1. Zr2Co3Ga in P6_3/mmc: r²SCAN magnetic moment per atom 0.00 μB per atom
2. BaTaV2O8 in P1: r2SCAN+U magnetic moment per atom 0.00 μB per atom
3. Ca3YbSb3 in Cc: r2SCAN+rVV10 magnetic moment per atom 0.00 μB per atom
4. SrCo2O4 in Pmmn: r2SCAN+U magnetic moment per atom 0.00 μB per atom
5. Cu6FeSnS8 in F-43m: r²SCAN magnetic moment per atom 0.13 μB per atom
6. Na2NpTeO7 in Ama2: r²SCAN magnetic moment per atom 0.00 μB per atom
7. ScMoCr4 in F-43m: r²SCAN magnetic moment per atom 0.00 μB per atom
8. Ni12InSn3 in P4/mmm: r²SCAN magnetic moment per atom 0.09 μB per atom